Simulation summary

NaN3 (I4/mcm); r2SCAN; density 2.170 g/cm³; mean distance to the nearest neighbour 1.546 Å; lattice constant a 5.681 Å; lattice constant c 6.166 Å; mean distance from the Na site to its 8 nearest neighbours 2.666 Å [measured: NaN3 (F5_1, trigonal, R-3m): density = 1.846 g/cm³]
Si2CGe (P3m1); PBEsol; resistivity times mean free path, ρλ (in the basal plane) 15.21 10⁻¹⁶ Ω m²; resistivity times mean free path, ρλ (along c) 43.42 10⁻¹⁶ Ω m²
CrTe2 (Pa-3); r2SCAN; density 6.721 g/cm³; mean distance to the nearest neighbour 2.776 Å; lattice constant a 6.721 Å; mean distance from the Te site to its 4 nearest neighbours 2.841 Å
BeAg2TiSe4 (I-4), under 1 GPa; r2SCAN (remark: without LO-TO splitting); top optical phonon 450 cm⁻¹
RhCu2In (P4/mmm); r2SCAN+D3(BJ)-ATM+SOC; calculated band gap 0.00 eV
HgTl2ClF (I-4m2); r2SCAN; highest zone-centre vibration of the computed cell 205.4 cm⁻¹
BaLaCuS2Se (Cmcm); r2SCAN+D4; energy of formation -1.98 eV per atom
Rb2SeCl4I2 (I4/mmm); PET-MAD-S 1.6 (machine-learned potential); volume 33.5 Å³ per atom
Nb2Fe3Sn2 (R3m), using the Nb2Ru3Sn2 cell parameters; r2SCAN; lowest optical phonon at the zone centre (negative if imaginary) 112.5 cm⁻¹
Hf4Si3Ge (Pm); PET-MAD-S 1.6 (machine-learned potential); bulk modulus 138 GPa
RbK2F3 (Immm); HSE06; calculated smallest direct gap 7.143 eV
Ba2YSbO6 (R-3); LDA; volume 14.4 Å³ per atom
AgGa2PSe2 (I-4m2); r2SCAN; mean lattice thermal conductivity at 300 K 1.860 W/(m K); lattice thermal conductivity across the c axis at 300 K 2.429 W/(m K); mean lattice thermal conductivity at 300 K with a single isotope of each element 1.877 W/(m K)
wurtzite CdTe (P63mc), +0.75% biaxial strain in the (11-20) plane; r2SCAN; lattice constant a 4.650 Å; lattice constant c 7.654 Å; density 5.604 g/cm³; mean distance to the nearest neighbour 2.844 Å; shortest distance from Cd to its first shell of neighbours 2.844 Å; longest distance from Cd to its first shell of neighbours 2.855 Å [measured: unstrained CdTe (wurtzite, P63mc): a = 4.57, c = 7.47 Å (298 K), density = 5.9 g/cm³ (300 K)]
CdGaAsS (R3m); PBEsol; mean electron mass 0.04 electron masses
RbNa2AgSO (Pmn21); PBEsol (remark: doubtful: the cell and its end members may not have kept one structure); energy of mixing from RbNa2AgO2 and RbNa2AgS2 in the Pnnm structure 18.41 meV/atom